First-principles data

Au₃Ta (space group P4/mmm) was studied in DFT-r2SCAN (remark: metallic, and in good metals electrons carry most of the heat), where its electronic thermal conductivity by Wiedemann Franz at 300 K equals 61 W/(m K), its bulk over shear modulus equals 4.16, its longitudinal sound speed equals 3.53 km/s, its transverse sound speed equals 1.51 km/s, its mean sound speed equals 1.70 km/s, its Debye temperature equals 196 K and its minimum lattice thermal conductivity equals 0.54 W/(m K).

CoSbTe (space group Pmn2₁) was studied in DFT-r2SCAN (remark: metallic, and in good metals electrons carry most of the heat), where its electronic thermal conductivity by Wiedemann Franz at 300 K equals 27 W/(m K), its bulk over shear modulus equals 1.39, its longitudinal sound speed equals 4.90 km/s, its transverse sound speed equals 2.97 km/s, its mean sound speed equals 3.28 km/s, its Debye temperature equals 355 K and its minimum lattice thermal conductivity equals 0.79 W/(m K).

Within DFT-r2SCAN, Ir₇Rh₂ (space group P-31m) (remark: metallic, and in good metals electrons carry most of the heat) is found to have an electronic thermal conductivity by Wiedemann Franz at 300 K of 100 W/(m K), a bulk over shear modulus of 1.60, a longitudinal sound speed of 5.69 km/s, a transverse sound speed of 3.32 km/s, a mean sound speed of 3.68 km/s, a Debye temperature of 454 K and a minimum lattice thermal conductivity of 1.2 W/(m K).

Within DFT-r2SCAN, hexagonal GaMnPt (space group P6₃/mmc) (remark: metallic, and in good metals electrons carry most of the heat) is found to have an electronic thermal conductivity by Wiedemann Franz at 300 K (PBEsol) of 56 W/(m K), a bulk over shear modulus of 3.16, a longitudinal sound speed of 4.27 km/s, a transverse sound speed of 2.01 km/s, a mean sound speed of 2.27 km/s, a Debye temperature of 273 K and a minimum lattice thermal conductivity of 0.76 W/(m K).

Within DFT-r2SCAN, Sc₃Se₄ (space group Cmmm) (remark: metallic, and in good metals electrons carry most of the heat) is found to have an electronic thermal conductivity by Wiedemann Franz at 300 K of 26 W/(m K), a bulk over shear modulus of 1.44, a longitudinal sound speed of 5.19 km/s, a transverse sound speed of 3.11 km/s, a mean sound speed of 3.44 km/s, a Debye temperature of 362 K and a minimum lattice thermal conductivity of 0.79 W/(m K).

HfTa₂ (space group P6₃/mmc) was studied in DFT-r2SCAN (remark: metallic, and in good metals electrons carry most of the heat), where its electronic thermal conductivity by Wiedemann Franz at 300 K equals 5.6 W/(m K), its bulk over shear modulus equals 5.27, its longitudinal sound speed equals 3.67 km/s, its transverse sound speed equals 1.43 km/s, its mean sound speed equals 1.62 km/s, its Debye temperature equals 178 K and its minimum lattice thermal conductivity equals 0.50 W/(m K).

Within DFT-r2SCAN, Mo₃Nb₂Ti (space group Cmmm) (remark: metallic, and in good metals electrons carry most of the heat) is found to have an electronic thermal conductivity by Wiedemann Franz at 300 K of 54 W/(m K), a bulk over shear modulus of 4.64, a longitudinal sound speed of 5.49 km/s, a transverse sound speed of 2.25 km/s, a mean sound speed of 2.54 km/s, a Debye temperature of 298 K and a minimum lattice thermal conductivity of 0.86 W/(m K).

InOScY₂ (space group P4/mmm) was studied in DFT-r2SCAN (remark: metallic, and in good metals electrons carry most of the heat), where its electronic thermal conductivity by Wiedemann Franz at 300 K equals 12 W/(m K), its bulk over shear modulus equals 1.69, its longitudinal sound speed equals 5.31 km/s, its transverse sound speed equals 3.06 km/s, its mean sound speed equals 3.39 km/s, its Debye temperature equals 370 K and its minimum lattice thermal conductivity equals 0.85 W/(m K).

alpha″-Fe₈N was studied in DFT-r2SCAN (remark: metallic, and in good metals electrons carry most of the heat), where its electronic thermal conductivity by Wiedemann Franz at 300 K (PBEsol) equals 24 W/(m K), its bulk over shear modulus equals 2.32, its longitudinal sound speed equals 6.38 km/s, its transverse sound speed equals 3.34 km/s, its mean sound speed equals 3.73 km/s, its Debye temperature equals 496 K and its minimum lattice thermal conductivity equals 1.4 W/(m K).

EuAu2Ge2 (space group I4/mmm) was studied in DFT-r2SCAN (remark: metallic, and in good metals electrons carry most of the heat), where its electronic thermal conductivity by Wiedemann Franz at 300 K (PBEsol) equals 29 W/(m K), its bulk over shear modulus equals 3.18, its longitudinal sound speed equals 3.28 km/s, its transverse sound speed equals 1.54 km/s, its mean sound speed equals 1.74 km/s, its Debye temperature equals 188 K and its minimum lattice thermal conductivity equals 0.47 W/(m K).

CsCl-type LiPd (space group Pm-3m) was studied in DFT-r2SCAN (remark: metallic, and in good metals electrons carry most of the heat), where its electronic thermal conductivity by Wiedemann Franz at 300 K equals 270 W/(m K), its bulk over shear modulus equals 2.60, its longitudinal sound speed equals 4.13 km/s, its transverse sound speed equals 2.08 km/s, its mean sound speed equals 2.34 km/s, its Debye temperature equals 296 K and its minimum lattice thermal conductivity equals 0.84 W/(m K).

EuPdTl₂ (space group Cmcm) was studied in DFT-r2SCAN (remark: metallic, and in good metals electrons carry most of the heat), where its electronic thermal conductivity by Wiedemann Franz at 300 K (PBEsol) equals 28 W/(m K), its bulk over shear modulus equals 4.18, its longitudinal sound speed equals 2.54 km/s, its transverse sound speed equals 1.08 km/s, its mean sound speed equals 1.22 km/s, its Debye temperature equals 125 K and its minimum lattice thermal conductivity equals 0.31 W/(m K).